{"compound": "rhombohedral TlBiTe2", "space_group": "R-3m", "system": "(11-20) facet, 9.0 Å film", "method": "PBE", "remark": "doubtful: it includes the strain energy of another functional's geometry", "surface energy [J m⁻²]": 0.24}
{"compound": "ScYAlN3", "space_group": "P3m1", "system": "(11-20) surface, 7.9 Å film", "method": "PBEsol", "remark": "doubtful: it includes the strain energy of another functional's geometry", "surface energy [J m⁻²]": 2.33}
{"compound": "tetragonal Y2PtZn", "space_group": "P4/mmm", "system": "(110) facet, 12.6 Å film", "method": "PET-OMat-S (machine-learned potential)", "surface energy [J m⁻²]": 0.95}
{"compound": "cubic IrS2", "space_group": "Pa-3", "system": "(001) facet, 11.3 Å film", "method": "PBEsol", "surface energy [J m⁻²]": 0.72}
{"compound": "GeSiO4", "space_group": "P21/c", "system": "(001) surface, 4.7 Å film", "method": "rigid-ion Morse (force field)", "surface energy [J m⁻²]": 1.69}
{"compound": "orthorhombic In2GaAs3", "space_group": "Imm2", "system": "(100) facet, 8.4 Å film", "method": "PBEsol", "surface energy [J m⁻²]": 0.57}
{"compound": "monoclinic TaW2Mo", "space_group": "C2/c", "system": "(001) facet, 6.8 Å film", "method": "WC", "remark": "doubtful: it includes the strain energy of another functional's geometry", "surface energy [J m⁻²]": 3.48}
{"compound": "monoclinic CdSb4", "space_group": "P21/c", "system": "(001) facet, 18.1 Å film", "method": "PBE", "surface energy [J m⁻²]": 0.25}